Computed values

Mn substituting for V in Sc2VAlO6 [R3] (1 in 4) was studied in DFT (r2SCAN), where its ΔE_sub equals 1.74 eV.
A hafnium dopant on a platinum site (Hf_Pt) in isoferroplatinum (Pt₃Fe) (substitution level 1/24) was studied in DFT (r2SCAN) (remark: not the ground state), where its electronic DOS in a window of about ±0.4 eV centered on the Fermi energy equals 0.716 states/eV per atom, its near-EF spin polarization equals -35.50 % and its maximum local spin moment equals 3.579 μB.
Within hybrid DFT (HSE06), a germanium dopant on a tin site (Ge_Sn) (site 2 of 2) in Nb-Pd-Sn compound NbPd₁₂Sn₃ [P4/mmm, no. 123] (substitution level 1/6) (remark: doubtful: it includes the strain energy of another functional's geometry) is found to have a ΔE_sub of 0.72 eV.
Within DFT (r2SCAN), an arsenic dopant on a sulfur site (As_S) (site 1 of 2) in Zn₃S₂Te [Cc, no. 9] (substitution level 1/12) is found to have an a-axis lattice constant of 6.895 Å, a b lattice parameter of 12.01 Å, a c-axis lattice parameter of 6.868 Å, an average distance from the impurity site to the 4 nearest atoms of 2.410 Å and a ΔV/V (per-atom volumes) of 0.727 %.
Within EV93, Ca₂ZnO₃ (calcium zinc oxide) [Cmc2₁, no. 36] is found to have an average high-frequency dielectric constant of 3.445 and a zero-frequency electronic refractive index (directional average) of 1.856.
Within TM, H substituting for N in rock-salt MnN [Fm-3m] (1 in 16) (remark: not the ground state; doubtful: it includes the strain energy of another functional's geometry) is found to have a ΔE_sub of 0.82 eV.
Al substituting for Si in beta-ZrSi [Cmcm] (1 in 12) was studied in DFT (LDA) (remark: doubtful: it includes the strain energy of another functional's geometry), where its ΔE_sub equals 0.76 eV.
Cs₂Pt₂NiSe₄ (cesium platinum nickel selenide) [Fmmm, no. 69] was studied in r2SCAN+rVV10, where its directional harmonic mean hole mass ⟨1/mh*⟩⁻¹ equals 1.021 m0.